Calculated properties

Sr₂Au₃GaSn₄ in P4̄m2, Mössbauer hyperfine parameters of 119Sn by r2SCAN → mean isomer shift against CaSnO3 or SnO2 2.02 mm/s
Hf₅CuSb₃ in P6₃/mcm by r2SCAN → states at Fermi level with spin-orbit coupling 0.44 per eV per atom
SrFe₃Si₂ in P6₃/mmc by r2SCAN → bulk modulus 92 GPa
YCuSnSe₃ in P2₁/m by r2SCAN → bulk modulus 38 GPa
LiCd₂InSe₄ in Cm by r²SCAN+rVV10 → band centre from the valence band top (filled shells, Se 4p) -1.90 eV
Cm(OH)₃ in P6₃/m by r2SCAN → distance to the next valence band of its spin 0.00 eV
BiSnF₇ in P2₁/c by r²SCAN shifted to the HSE06 gap → onset of direct absorption at 1 per μm 5.80 eV, calculated onset above band gap 0.32 eV, onset of direct absorption at 10 per μm 6.39 eV, direct absorption at 589 nm 0.00 per μm, efficiency of an ideal solar cell 0.5 μm thick by direct absorption 0.0 %
Ca₆Ni₂Au in Immm by r2SCAN → mean interband ε2 from 800 to 2500 nm 36